| Formula | Functional | Remark | Change in E_vac after adding the 2D layer [eV] |
|---|---|---|---|
| AuAl₂(111)/1L MoTe₂ contact | r²SCAN+rVV10 | - | -0.107 |
| Ir(110)/1L TiS₃ contact | r²SCAN+rVV10 | the sheet didn't stay whole | -0.097 |
| Sn(100)/1L MoTe₂ contact | r²SCAN+rVV10 | - | 0.006 |
| Pd(110)/1L WSSe (S side down) contact | r²SCAN+rVV10 | - | -0.703 |